Computed values

When the gas-phase reaction cyclo[C(CH2CH3)CH2CH2CH2CH2CH] → cyclo[C(CH2CH3)CH2CH2CH2CHCH] + H is calculated with a collision-limit estimate on ωB97M(2)//PBE0-D3(BJ) with Lindemann falloff (remark: not checked against measurements), the log10(k_max / s⁻¹) at 300 °C in 100 Pa N2, with k_max an upper bound on the rate constant is -15.0.